First-principles data

| Compound | Space group | Functional | Mean atomic volume [Å³ per atom] |
|---|---|---|---|
| C4H10N2Se4 | P21/c | rVV10 | 12.3 |